{"formula": "I-precovered Ru(0001) (5.9 I per nm²) with adsorbed RuF", "case": "slab cell with a surface area of 1.02 nm²", "xc": "rev-vdW-DF2", "shortest bond from adsorbate Ru to surface Ru [Å]": 2.60, "nearest-neighbour F_ads–Ru_surf distance [Å]": 2.14, "Ru–F bond distance in the adsorbate [Å]": 2.07}